Computed values

Formula, Case, Functional, Bond length averaged over all bonds from a third-atomic-layer Te atom to the host lattice [Å], Mean length of the Te atom's bonds to the host (in the fifth atomic layer) [Å], Mean length of the Te atom's bonds to the host (in the seventh atomic layer) [Å], Mean length of the Te atom's bonds to the host (in the ninth atomic layer) [Å]
InP(001) 2×2 surface under H coverage, "neutral Te atom on P's site, one H per dimer, 1.39 nm² cell", r2SCAN+rVV10, 2.90, 2.87, 2.86, 2.85